formula	space group	theory	remark	net magnetization [Bohr magnetons per atom]
ZrWSe4	P3	r2SCAN+rVV10	the magnetic order is undecided	0.02
In2Sn2O5	P-4m2, no. 115	r2SCAN+rVV10	-	0.00